{"compound": "transition state of the gas-phase reaction Ru(C2H5)Cp(CO) + Si(OH)2(OSiH3)2 → RuH(OSi(OH)(OSiH3)2)(C2H5)Cp(CO)", "system": "singlet path; second reactant: a molecular model of a geminal silanol; surface modeled: silica", "method": "ωB97X-D3(BJ)", "H-O distance (breaking bond) [Å]": 1.40, "H-O Mayer bond order (breaking bond)": 0.25, "Ru-H distance (forming bond) [Å]": 1.61, "Ru-H Mayer bond order (forming bond)": 0.61, "Ru-O distance (forming bond) [Å]": 2.15, "Ru-O Mayer bond order (forming bond)": 0.39}
{"compound": "gas-phase reaction RuO4 + SiH3OH → RuO3(OSiH3)(OH)", "system": "second reactant: a molecular model of a lone silanol, in its smallest model; surface modeled: silica", "method": "ωB97X-D3(BJ)", "remark": "a species has a lower, rearranged form", "H-O distance (broken bond, in the product) [Å]": 3.24, "H-O Mayer bond order (broken bond, in the product)": 0.00, "Ru-O distance (new bond in the product) [Å]": 1.89, "Ru-O Mayer bond order (new bond in the product)": 0.89, "H-O distance (new bond in the product) [Å]": 0.97, "H-O Mayer bond order (new bond in the product)": 0.94}
{"compound": "the gas-phase addition RuO4 + H2O → RuO3(OH)2", "method": "ωB97X-D3(BJ)", "remark": "a species has a lower, rearranged form", "H-O distance (broken bond, in the product) [Å]": 1.95, "H-O Mayer bond order (broken bond, in the product)": 0.00, "Ru-O distance (new bond in the product) [Å]": 1.94, "Ru-O Mayer bond order (new bond in the product)": 0.90, "H-O distance (new bond in the product) [Å]": 0.97, "H-O Mayer bond order (new bond in the product)": 0.94}
{"compound": "gas-phase protolysis Co(acac)2 + N2H4 → Co(NH2NH)(acac) + Hacac", "system": "Hacac: acetylacetone (enol), acac: acetylacetonate", "method": "ωB97X-D3(BJ)", "H-O distance (new bond in the second product) [Å]": 1.01, "H-O Mayer bond order (new bond in the second product)": 0.86}
{"compound": "transition state of the gas-phase reaction Ru(tmm)(CO)2 + Si(OOH)(OSiH3)3 → RuH(OOSi(OSiH3)3)(tmm)(CO)2", "system": "singlet path; second reactant: a molecular model of a hydroperoxide; surface modeled: silica; tmm: trimethylenemethane", "method": "ωB97X-D3(BJ)", "H-O distance (breaking bond) [Å]": 1.55, "H-O Mayer bond order (breaking bond)": 0.21, "Ru-H distance (forming bond) [Å]": 1.61, "Ru-H Mayer bond order (forming bond)": 0.55, "Ru-O distance (forming bond) [Å]": 2.13, "Ru-O Mayer bond order (forming bond)": 0.43}
{"compound": "transition state of the gas-phase reaction Mo(MeCp)(CO)(NO) + SiH3OH → MoH(OSiH3)(MeCp)(CO)(NO)", "system": "singlet path; second reactant: a molecular model of a lone silanol, in its smallest model; surface modeled: silica", "method": "ωB97X-D3(BJ)", "H-O distance (breaking bond) [Å]": 1.38, "H-O Mayer bond order (breaking bond)": 0.28, "Mo-H distance (forming bond) [Å]": 1.75, "Mo-H Mayer bond order (forming bond)": 0.45, "Mo-O distance (forming bond) [Å]": 2.14, "Mo-O Mayer bond order (forming bond)": 0.47}
{"compound": "gas-phase reaction Ru(acac)2(CO) + SiH3OH → RuH(OSiH3)(acac)2(CO)", "system": "second reactant: a molecular model of a lone silanol, in its smallest model; surface modeled: silica; acac: acetylacetonate", "method": "ωB97X-D3(BJ)", "remark": "the product's new H bridges the metal and a ligand's carbon; a species has a lower, rearranged form", "H-O distance (broken bond, in the product) [Å]": 3.44, "H-O Mayer bond order (broken bond, in the product)": 0.03, "Ru-H distance (new bond in the product) [Å]": 1.62, "Ru-H Mayer bond order (new bond in the product)": 0.58, "Ru-O distance (new bond in the product) [Å]": 1.94, "Ru-O Mayer bond order (new bond in the product)": 0.67}
{"compound": "reactant complex of the gas-phase reaction CH3C(O)OH + Si(O)(OSiH3)2 → Si(OH)(OSiH3)2(OC(O)(CH3))", "system": "singlet; second reactant: a molecular model of a silanone, which is an Si=O; surface modeled: silica", "method": "ωB97X-D3(BJ)", "H-O distance (bond that the reaction breaks) [Å]": 1.04, "H-O Mayer bond order (bond that the reaction breaks)": 0.82, "H-O distance (bond that the reaction forms) [Å]": 3.72, "H-O Mayer bond order (bond that the reaction forms)": 0.00, "Si-O distance (bond that the reaction forms) [Å]": 1.80, "Si-O Mayer bond order (bond that the reaction forms)": 0.72}